Simulation summary

Calculations on the band of the N-H stretch of weakly hydrogen-bonded NH2 bonded to Hf and Si (the higher in wavenumber of 2 such; one mode per cell) at the reacting site after the step N-H* + HfBr4 → N-HfBr3* + HBr on β-Si3N4(0001) surface terminated with 6.0 NH2 and 6.0 NH per nm² (A_cell = 1.5 nm²) with DFT-PBEsol (remark: not checked against measurements; the product may have lower forms) yield a surface-normal component of the infrared intensity per cell of 4.2 km/mol.
Calculations on Si-site Sc at the Si-core 30° partial (Shockley type, basal plane) in SiC [P63mc] (4H polytype, Burgers vector 1/3⟨1-100⟩, line along ⟨11-20⟩, glide plane (0001), core structure: glide set, with its core atoms paired along the line, one defect per 12.3 Å of line) with dielectric-dependent r2SCAN hybrid on r2SCAN geometries (remark: the same calculation in r2SCAN missed its lab check in Si) yield a binding energy to the dislocation in charge state -1 (positive = attractive) of 1.07 eV.
Calculations on EtSH adsorbed on GaN(0001), with three F for every four top Ga atoms (coverage 0.95 per nm², intact) with r2SCAN+rVV10 (remark: the slab has an unscreened polarization field; a bond of the surface opens) yield a minimum S-Ga distance between adsorbate S and surface Ga of 2.36 Å, a shortest H···F hydrogen-bond distance (adsorbate S-H donor) of 2.00 Å, a largest Δr(S–H) upon adsorption of 0.018 Å and a largest Δr(S–C) upon adsorption of 0.014 Å.
Calculations on boron-site silicon complexed with boron-site carbon (Si_B–C_B) in BN [F-43m] (charge +1, spin 1/2, about Cs symmetry, nucleus: N with 2 B at 1.49 Å and 1 Si at 1.63 Å, 2.07 Å from the atom with the most spin) with DFT-HSE06 (remark: this charge is never the stable one) yield an isotropic hyperfine parameter A_iso of ¹⁴N of 67.9 MHz, a dipolar hyperfine coupling T of ¹⁴N (A∥ = A_iso + 2T) of 7.71 MHz, an e²Qq/h (¹⁴N) of -1.49 MHz, a η_EFG of 0.62, a Voronoi atomic spin population ρ of 0.144 electrons and a s-orbital spin population in the atom's PAW sphere of 0.022 electrons.